[AM05] Y₂Pt₆Si (space group R-3m) (remark: doubtful: it includes the strain energy of another functional's geometry): formation energy = -1.05 eV/atom